## Ti2Ni4Zn3 (C2/m)
DFT (r2SCAN) results
DOS at E_F: 0.42 per eV per atom

## NaCe(CO₃)₂ (No. 26)
r²SCAN+U results
V_zz at the Na nucleus: 1.19 ×10²¹ V/m²
EFG asymmetry parameter η at the Na site: 0.84
Na quadrupolar coupling magnitude: 2.99 MHz
maximum sodium nuclear quadrupole resonance (NQR) frequency: 1.66 MHz

## Ni₃PtN (No. 221)
DFT (r2SCAN) results
net spin moment: 0.31 μB/atom

## Rb₂Li₂CeS₄ (No. 12)
r²SCAN+rVV10 shifted to the HSE06 gap results
calculated absorption edge offset above E_g: 0.39 eV
direct absorption onset at α = 10 μm⁻¹: 2.87 eV
direct absorption coefficient at 589 nm: 0.00 per μm
η_max of an ideal 0.5 μm thick solar cell (direct transitions only): 9.0 %